DFT results

| Compound | Space group | Theory | Calculated E_gap [eV] |
|---|---|---|---|
| ordered Ta0.25Nb0.75C | #65 | RPBE | 0.00 |